ωB97M-V/C-PCM//B3LYP-D4 run on hydrolysis of the Si-Si bond in SiH(SiH₃)₂-SiH₃ (a cluster model of silicon) in aqueous solution, microsolvated by 2 additional waters, in pure water, direct adduct-free channel (remark: this method missed its lab check) finished: Gibbs energy change ΔG for forming the prereaction complex from the separated reactants at 25 °C = 30.5 kJ/mol, Gibbs free energy of the TS relative to separated reactants, Si-O formation with Si-Si cleavage and H transfer, at 25 °C = 161.8 kJ/mol, Gibbs free energy change from the separated reactants to the product complex at 25 °C = -30.5 kJ/mol
r2SCAN-D4/SMD//B3LYP-D4 run on the aqueous cleavage of the Ge-O bond of Ge(GeH3)3-OH (a cluster model of germanium) by acid hydrolysis with H3O⁺, 3 further explicit waters, etchant at 1 mol/L, associative path (remark: this method missed its lab check) finished: Gibbs energy change ΔG for forming the prereaction complex from the separated reactants at 25 °C = 16.3 kJ/mol, ΔG‡(TS1) vs. separated reactants (Ge–O formation + H transfer, 25 °C) = 28.7 kJ/mol, Gibbs free energy change for forming the intermediate adduct from the separated reactants at 25 °C = 22.0 kJ/mol, Gibbs free energy change from the separated reactants to the product complex at 25 °C = 14.3 kJ/mol
ωB97M-V/SMD//B3LYP-D4 run on Ge–Ge bond oxidation in GeH(GeH₃)₂-GeH₃ (a germanium cluster model) by H₂SO₅ in aqueous solution, 3 extra explicit H2O, preassociated etchant at 1 mol/L, concerted oxidation (remark: this method missed its lab check) finished: Gibbs energy change ΔG for forming the prereaction complex from the separated reactants at 25 °C = 27.0 kJ/mol, Gibbs free energy change from the separated reactants to the product complex at 25 °C = -351.6 kJ/mol
ωB97M-V/C-PCM//B3LYP-D4 run on splitting of Si(OH)₃–CH₃ (a cluster mimicking low-k organosilica) at the Si–C bond by HF under aqueous conditions, etchant at 1 mol/L, no additional explicit waters, associative path (remark: this method missed its lab check) finished: Gibbs energy change ΔG for forming the prereaction complex from the separated reactants at 25 °C = 2.2 kJ/mol, ΔG‡(TS1) vs. separated reactants (Si–F formation + H transfer, 25 °C) = 102.9 kJ/mol, Gibbs free energy change for forming the intermediate adduct from the separated reactants at 25 °C = 61.8 kJ/mol, relative free energy of TS2 at 25 °C (Si-C cleavage and H transfer, separated reactants taken as zero) = 163.4 kJ/mol, Gibbs free energy change from the separated reactants to the product complex at 25 °C = -113.2 kJ/mol
r2SCAN-D4/SMD//B3LYP-D4 run on the aqueous cleavage of the Si-Ge bond of Si(OH)2F-GeH3 (a cluster model of SiGe) by HF2⁻, 3 further explicit waters, etchant at 1 mol/L, associative path (remark: this method missed its lab check) finished: Gibbs energy change ΔG for forming the prereaction complex from the separated reactants at 25 °C = 6.4 kJ/mol, G(TS1) − G(separated reactants) for Si–F formation at 25 °C = 22.0 kJ/mol, G_rel of the 1st intermediate (adduct, T = 25 °C, referenced to separated reactants) = 5.3 kJ/mol, Gibbs energy at 25 °C of the second transition state, where the silicon–germanium bond breaks, referenced to infinitely separated reactants = 35.3 kJ/mol, Gibbs energy of the 2nd intermediate with respect to the infinitely separated reactants at 25 °C (bond ruptured, new group attached to the centre) = 2.0 kJ/mol, TS3 Gibbs energy vs. free reactants (3 H transfers, 25 °C) = 0.5 kJ/mol
PBE0-D3(BJ)/SMD//B3LYP-D4 run on aqueous Ga(OH)₂(H₂O)-AsH₂ + HF reaction (Ga–As cleavage, GaAs cluster model), explicit solvation by 4 further H2O, 1 mol dm⁻³ etchant, mechanism in which the metal first coordinates the new ligand (remark: this method missed its lab check; includes the metal's uptake of water; the metal may hold too few waters) finished: Gibbs energy change ΔG for forming the prereaction complex from the separated reactants at 25 °C = -13.1 kJ/mol, G(TS1) − G(separated reactants) for Ga–F formation at 25 °C = 22.2 kJ/mol, G(first intermediate) − G(separated reactants) at 25 °C (intermediate with the bond intact and a new non-water group on the metal) = -35.2 kJ/mol, ΔG‡(TS2, H transfer) measured from the separated reactants at 25 °C = 35.4 kJ/mol, Gibbs energy of the 2nd intermediate with respect to the infinitely separated reactants at 25 °C (bond retained, new group other than water coordinated to the metal) = 6.3 kJ/mol, Gibbs free energy change from the separated reactants to the product complex at 25 °C = -9.9 kJ/mol
r2SCAN-D4/SMD//B3LYP-D4 run on aqueous HfF₃-OHf(OH)₃ + H₃PO₄ reaction (Hf–O cleavage, HfO₂ cluster model), explicit solvation by 3 further H2O, 1 mol dm⁻³ etchant, mechanism in which the metal first coordinates the new ligand (remark: this method missed its lab check; includes the metal's uptake of water; the metal may hold too few waters; forms with a further bridge, which can be much lower, were left out) finished: Gibbs energy change ΔG for forming the prereaction complex from the separated reactants at 25 °C = -109.2 kJ/mol, G(first intermediate) − G(separated reactants) at 25 °C (intermediate with the bond intact and a new non-water group on the metal) = -148.3 kJ/mol, ΔG‡(TS2, H transfer) measured from the separated reactants at 25 °C = -138.5 kJ/mol, Gibbs energy of the 2nd intermediate with respect to the infinitely separated reactants at 25 °C (bond retained, new group other than water coordinated to the metal) = -156.8 kJ/mol, ΔG(TS3, Hf–O cleavage) vs. separated reactants at 25 °C = -112.0 kJ/mol, Gibbs free energy change from the separated reactants to the product complex at 25 °C = -126.2 kJ/mol
PBE0-D3(BJ)/SMD//B3LYP-D4 run on aqueous SiF₃-OSiF₃ + H₃PO₄ reaction (Si–O cleavage, SiO₂ cluster model), 1 M etchant, 3 more waters treated explicitly, associative channel (remark: this method missed its lab check) finished: Gibbs energy change ΔG for forming the prereaction complex from the separated reactants at 25 °C = 19.2 kJ/mol, ΔG‡(TS1) vs. separated reactants (Si–O formation + H transfer, 25 °C) = 20.3 kJ/mol, G_rel of the 1st intermediate (adduct, T = 25 °C, referenced to separated reactants) = -1.1 kJ/mol, Gibbs free energy of TS2 (Si–O bond formation) relative to the separated reactants at 25 °C = 21.9 kJ/mol, G_rel of intermediate 2 (adduct, 25 °C, reference: reactants at infinite separation) = 0.4 kJ/mol, Gibbs free energy of the third transition state (Si–O cleavage with 2 H transfers) relative to the separated reactants at 25 °C = 35.1 kJ/mol